Calculated properties

NbMoSe3Te, sheet by PET-OMat-S (machine-learned potential) → formation energy -0.66 eV/atom